[Boltzmann equation in r²SCAN+rVV10] Cs2HgSnTe4 (Fddd), temperature: 300: r²SCAN+rVV10 κl,avg at T = 300 K = 0.26 W m⁻¹ K⁻¹, smallest principal value of the lattice thermal conductivity tensor at 300 K from the Boltzmann transport equation with r²SCAN = 0.20 W m⁻¹ K⁻¹, ratio of κL in the most conductive direction to that in the least conductive at 300 K (Boltzmann transport, r²SCAN) = 1.56, ⟨Γ/ω⟩ (phonon BTE, r2SCAN, 300 K) = 7.10 %, r2SCAN BTE coherent share of κ_lat at 300 K = 34.00 %